When hexagonal AuInTe2 (P-6m2, No. 187) (at 0.5 GPa) is calculated with PBE+D4, the density of electronic states g(E) within roughly 0.4 eV on either side of the Fermi level is 0.494 states/eV per atom.

We ran DFT-r2SCAN on orthorhombic FeCoPt2 (Cmmm, No. 65) and found that its density of electronic states g(E) within roughly 0.4 eV on either side of the Fermi level is 0.648 states/eV per atom, its spin polarization near E_F is -55.33 % and its highest spin moment of any atom is 3.304 μB.

We ran GFN1-xTB (tight binding) on trigonal ordered NbS1.25Se0.75 (P3m1, No. 156) (+1% biaxial strain in the (0001) plane) and found that its density of electronic states g(E) within roughly 0.4 eV on either side of the Fermi level is 1.045 states/eV per atom, its strain energy E_s is 1.449 meV/atom and its average in-plane stress (tensile positive) is 1.025 GPa.

We ran DFT-PBEsol on trigonal TaVN2 (P3m1, No. 156) and found that its density of electronic states g(E) within roughly 0.4 eV on either side of the Fermi level is 0.550 states/eV per atom.